Calculated properties

DD-PBE0 + transition-state theory with r2SCAN prefactors run on hydrogen interstitial in melt-quenched amorphous InGaZnO4 (3 K/ps), site mean (remark: a learned potential made the glass; not checked against measurements) finished: log10 of the proton hop rate (s⁻¹) to another O, lowest-barrier hop, charge state +1, 100 °C = 4.8, log10 of the proton hop rate (s⁻¹) to another O, lowest-barrier hop, charge state +1, 250 °C = 7.1, log10 of the proton hop rate (s⁻¹) to another O, lowest-barrier hop, charge state +1, 400 °C = 8.3